DFT results

Within HSE06 ΔSCF on r²SCAN+rVV10 geometries, a Si atom (bonded to 2 N and 2 C) of intact adsorbed SiMe2(NMe2)2 on HfO<sub>2</sub>(001) (monoclinic, fluorinated, bridging F: 7.6 nm⁻²) (adsorbed at a surface density of 0.95 × 10¹⁴ per cm²) (remark: not checked against measurements; one of several forms of this termination; the surface is metastable, as it has a lower form) is found to have a Si 2p3/2 CLS w.r.t. Si coordinated to 2 N and 2 C in the free Me2Si(NMe2)2 molecule of 0.76 eV.